{"formula": "wurtzite ZnO(10-10) bearing 11.9 F per nm² after fluorination", "case": "Xe atom (in FXe; bonded to F, and to O of the surface) of reacted XeF2 (split into FXe (on O) and F (on Zn)), adsorbate coverage of 0.75 per nm²", "xc": "r²SCAN+rVV10", "remark": "the surface is metastable, as it has a lower form; other products may be lower", "d_Xe-F [Å]": 1.99, "length of the Xe-O bond to the substrate [Å]": 2.15, "z − z(top heavy atom of the adsorbate-free surface) [Å]": 0.6}